Simulation summary

Zn4SeS2Te (space group Cm) (+1.2% uniaxial strain along [100]) was studied in HSE06, where its calculated band gap E$_{g}$ equals 1.64 eV. GaSnAgF$_{6}$ (space group P312, #149) (at 5 GPa) was studied in DD-r2SCANH, where its calculated band gap E$_{g}$ equals 5.33 eV. Mg2Pd3Sb (space group P-3m1) was studied in HSEsol, where its calculated band gap E$_{g}$ equals 0.00 eV. BiInY$_{6}$O$_{2}$ (space group Fm$\bar{3}$m, #225) was studied in HSE12, where its calculated band gap E$_{g}$ equals 0.00 eV.